Crystal; Space group; System; Theory; Remark; Result
2H-AlN; -; diffusion of interstitial Zr, path: the lowest for long-range travel within one plane, charge +2; PBEsol; not checked against measurements; "migration barrier Em 2.02 eV; activation volume for migration (positive when the barrier increases with pressure) -2.8 Å^3; slope of migration energy vs. tensile biaxial strain in the (001) plane 47 meV/%; minimum strain derivative of the migration barrier over orientations, uniaxial stress along [100] (tensile strain positive) -5 meV/%; largest (most positive) strain coefficient of the migration energy among orientations, under uniaxial tension along [100] 50 meV/%"
the Ti adatom on Si/Ti-terminated C49 TiSi2(001); -; ideal cut; RPBE; "the same calculation in r2SCAN missed its lab check on pure metals' adatoms; its lowest form is Ti on Si's site plus Si adatom; uses lower magnetic states in which it wasn't relaxed; this ideal face wouldn't be stable in equilibrium"; "Em (∥ [100]) 1.20 eV; diffusion activation energy Q = E_f + Em along [100], stoichiometric crystal at 300 °C 2.67 eV; TS energy along [100] relative to the unreconstructed defect 0.68 eV"
ZrN; Fm3̄m, #225; diffusion of interstitial Pt; r2SCAN; not checked against measurements; "activation energy for migration in three dimensions 1.92 eV; transition-state solution energy of Pt, highest saddle, vs. elemental bulk Pt 10.01 eV; E_int − E_min, with E_int for the true interstitial and E_min for the lowest-energy form, on a host site 1.41 eV; Em for the direct interstitial mechanism, solute never residing on a host site 0.51 eV"
Al₃Zr; Pm3̄m, #221; substitutional Al on the Zr sublattice paired with a single Zr vacancy; PBEsol; the same calculation in r2SCAN missed its lab check on diffusion in compounds; "migration barrier Em 3.35 eV; Ea of diffusion including the defect formation energy, stoichiometric compound at 300 °C 5.77 eV; migration barrier relative to the lowest metastable state along the path 2.05 eV"